First-principles data

Ba3CaRe2N6 [P-3m1]
functional: r2SCAN shifted to the HSE06 gap
calculated offset of the absorption onset above the band gap: 0.58 eV
absorption threshold for vertical transitions at α = 10 μm⁻¹: 3.49 eV
absorption coefficient at 589 nm from direct transitions: 0.00 per μm
ideal solar conversion efficiency of a 0.5 micron thick PV cell without phonon-assisted absorption: 7.4 %

SrPdP6 [C2/m]
functional: r2SCAN shifted to the HSE06 gap
calculated offset of the absorption onset above the band gap: 0.26 eV
absorption threshold for vertical transitions at α = 10 μm⁻¹: 1.12 eV
absorption coefficient at 589 nm from direct transitions: 17 per μm
ideal solar conversion efficiency of a 0.5 micron thick PV cell without phonon-assisted absorption: 13.2 %

InLuBa2Se5 [Cmc21, no. 36]
functional: r2SCAN+rVV10 shifted to the HSE06 gap
calculated offset of the absorption onset above the band gap: 0.11 eV
absorption threshold for vertical transitions at α = 10 μm⁻¹: 3.50 eV
absorption coefficient at 589 nm from direct transitions: 0.23 per μm
ideal solar conversion efficiency of a 0.5 micron thick PV cell without phonon-assisted absorption: 17.4 %

InAgRbBr6 [C2, no. 5]
functional: r2SCAN+rVV10 shifted to the HSE06 gap
calculated offset of the absorption onset above the band gap: 0.08 eV
absorption threshold for vertical transitions at α = 10 μm⁻¹: 1.27 eV
absorption coefficient at 589 nm from direct transitions: 23 per μm
ideal solar conversion efficiency of a 0.5 micron thick PV cell without phonon-assisted absorption: 23.2 %